Simulation summary

Sc2Cu2Ga (P4/mbm), -1.2% uniaxial strain along [110]; r²SCAN; uniaxial stress, positive in tension -1.454 GPa
FeCo3Al2 (P4/mmm), +0.5% [001] uniaxial strain; WC; uniaxial stress, positive in tension 0.947 GPa
MnB2 (manganese diboride) (P6/mmm), +2.4% [0001] uniaxial strain; LDA; uniaxial stress, positive in tension 6.591 GPa
In4AlN4As (R3m), +1.2% [0001] uniaxial strain; GGA-PBEsol; uniaxial stress, positive in tension 1.003 GPa